Simulation summary

We ran r2SCAN+rVV10 on the etch step (*O)3Si(CH3) + HF(g) + H2O(g) → (*O)3SiF + CH4(g) + H2O(g) (HF replacing CH3, with H2O as the proton's relay) on non-crystalline SiO2 carrying 4.1 Si-CH3 moieties per nm² (initial d(Si-O) = 1.61, 1.64, 1.66 Å and d(Si-C) = 1.84 Å at the reacting Si, 1.84 Å bond broken, cell area 1.45 nm²) (remark: one patch of a glass that a learned potential made; one site of one small amorphous model) and found that its transition-state imaginary frequency ν‡ (lower limit) is 625 cm⁻¹.
We ran DFT-HSE06 on an O vacancy in amorphous InGaZnO4 (mean over 4 sites with 2 In + 2 Zn around the O site, Fermi level at the conduction band minimum, against ½O2) (remark: a learned potential made the glass; not checked against measurements) and found that its formation energy of the defect in the +2 charge state is 3.00 eV.